Calculated properties

When a neutral Ga vacancy defect (Vac<sub>Ga</sub>) (site 1 of 6) in InGa<sub>3</sub>TeSe<sub>3</sub> in P1 (supercell size: 32 atoms, reference: pure elements) is calculated with r2SCAN+D3(BJ) (remark: doubtful), the formation energy E<sub>f</sub> is 2.10 eV. When a neutral Ge interstitial (Ge<sub>i</sub>) in Ge<sub>5</sub>Si<sub>2</sub>C<sub>9</sub> in Pm (32-atom host supercell) is calculated with GFN1-xTB (tight binding), the N(E) within ~0.4 eV of E<sub>F</sub> is 0.208 states/eV per atom. We ran DFT-PBEsol on the (100) surface of Sr2MnO3Cl in P4/nmm (7.7 Å film) and found that its VBM depth below vacuum is 3.32 eV. When MoWRh<sub>6</sub>Al<sub>4</sub> in I4/mmm is calculated with DFT (LDA), the average volume per atom is 13.3 Å^3/atom.